DFT results

At the r²SCAN level, the Al_Si-Va_N associate in beta-trisilicon tetranitride (P63/m) (defect charge 0, at the N position coordinated by 3 silicon atoms at 1.73 Å) (remark: such values missed their lab check; the frozen core may make Si's shifts 10 to 20% too large) shows an initial-state Si 2p binding-energy shift from the perfect crystal (one atom 2.2 Å from the defect's centre) of 0.52 eV, an initial-state Si 2p binding-energy shift from the perfect crystal (one atom 2.3 Å from the defect's centre) of 0.51 eV and an initial-state Si 2p binding-energy shift from the perfect crystal (mean over 2 atoms 3.1 Å from the defect's centre) of -0.26 eV.